Computed values

- Si8GeC7 [Pm]: r2SCAN (remark: doubtful: it includes the strain energy of another functional's geometry) formation energy referenced to the Pm phases of SiGe and SiC 18.90 meV atom⁻¹